First-principles data

When the reaction Ru(C2H5)Cp(CO)2* → Ru(C2H5)Cp(CO)* + CO* on Ru(10-15) precovered with 8.9 O per nm² (1.69 nm² cell) is calculated with rev-vdW-DF2 (remark: the layer has a lower arrangement that the search missed; the barrier may be too high, as the path starts above the reactants' lowest state; the layer rearranges into a higher form than its reference, and a lower one may exist; the search may have missed a lower arrangement of the layer), the Ru-C distance in the transition state (breaking bond) is 2.57 Å, the magnitude of the transition state's imaginary frequency (rigid slab) is 85 cm-1, the net Bader charge on the adsorbate in the transition state is 0.10 e and the zero-point correction to the forward barrier is -0.01 eV.